DFT results

Fe2MnGa (P4/mmm)
functional: r2SCAN
ωp: 3.51 eV
root-mean-square Fermi velocity: 3.13 ×10⁵ m/s
ρ0 × λ: 15.3 ×10⁻¹⁶ Ω m²
smallest intraband plasma frequency: 3.15 eV
maximum plasma frequency: 3.68 eV
best-axis ρλ: 14.8 ×10⁻¹⁶ Ω m²

MgCu8Ga3 (P3m1)
functional: r2SCAN
ωp: 4.99 eV
root-mean-square Fermi velocity: 6.85 ×10⁵ m/s
ρ0 × λ: 14.9 ×10⁻¹⁶ Ω m²
smallest intraband plasma frequency: 3.94 eV
maximum plasma frequency: 5.44 eV
best-axis ρλ: 13.3 ×10⁻¹⁶ Ω m²

V3Rh5 (Cmmm)
functional: r2SCAN
ωp: 3.62 eV
root-mean-square Fermi velocity: 3.20 ×10⁵ m/s
ρ0 × λ: 13.4 ×10⁻¹⁶ Ω m²
smallest intraband plasma frequency: 3.13 eV
maximum plasma frequency: 4.26 eV
best-axis ρλ: 10.0 ×10⁻¹⁶ Ω m²

Ni2MnTe3 (P21/m)
functional: r2SCAN+rVV10
ωp: 2.73 eV
root-mean-square Fermi velocity: 3.18 ×10⁵ m/s
ρ0 × λ: 22.5 ×10⁻¹⁶ Ω m²
smallest intraband plasma frequency: 1.72 eV
maximum plasma frequency: 3.69 eV
best-axis ρλ: 12.7 ×10⁻¹⁶ Ω m²